Formula	System	Method	Remark	E_coads (both molecules before reaction, negative when bound) [eV]	Energy of reaction for infinitely separated reactants and products [eV]	ΔE_rxn from isolated reactants to adsorbed products (before desorption) [eV]	Desorption energy of the gas-phase product [eV]
a-SiO2 (1.4 free OH nm⁻²)	etch step (*O)3Si(OH) + H2O(g) + H2O(g) → (*O)2Si(OH)2 + *OH + H2O(g) (H2O breaking the Si-O back bond, with a second H2O as the proton's relay), surface Si with pre-reaction bonds to O of 1.62, 1.63, 1.65 and 1.66 Å, of which the 1.66 Å one breaks, lateral cell area 1.45 nm²	rev-vdW-DF2//r2SCAN+rVV10	not checked against measurements; one patch of a glass that a learned potential made; one site of one small amorphous model; the surface is metastable, as it has a lower form	-1.23	-1.47	-1.92	0.46